Simulation summary

α-PbO2-type SnO2 in Pbcn, (001) surface, 5.3 Å film by SevenNet-0 (machine-learned potential) → surface energy 1.2 J/m2
Al3 Ga1 O6 in R-3, (11-20)-oriented surface, t_film = 4.8 Å by GGA-PBE (remark: doubtful: it includes the strain energy of another functional's geometry) → surface energy 1.3 J/m2
I4 La1 O4 Y3 in I4mm by vdW-DF-cx (remark: doubtful) → hole mass (harmonic mean over directions) 0.688 m_e
B20 PtAl in P213, (001)-oriented surface, t_film = 9.8 Å by GGA-PBEsol → density of states within about 0.2 eV of the Fermi level 0.295 states/eV per atom
Mo1 Se3 Te1 W1 in P3m1 by GGA-PBE → computed widest gap near the Fermi level 0.627 eV, computed gap between filled and empty levels 0.627 eV
BiSbO4 in Cmmm, neutral Bi vacancy, 24-atom cell, from the pure elements by r²SCAN (remark: doubtful) → formation energy 5.5 eV
Se3 Zr1 in P21/m, neutral Se vacancy (site 2 of 3), 32-atom simulation cell by GFN1-xTB (tight binding) → density of states within about 0.4 eV of the Fermi level 0.201 states/eV per atom
Mo1 Te8 Zr1 in P422, (100)-oriented surface, t_film = 6.5 Å by GGA-PBE (remark: doubtful: it includes the strain energy of another functional's geometry) → surface energy 0.1 J/m2